Computed values

When trigonal CuAgLu$_{2}$Te$_{4}$ (P3m1) is calculated with DFT-HSE06, the computed bandgap is 1.4 eV.
We ran HSE06+D3 on hexagonal SnSi (P6$_{3}$mc) and found that its net spin moment is 0.0 μB per atom.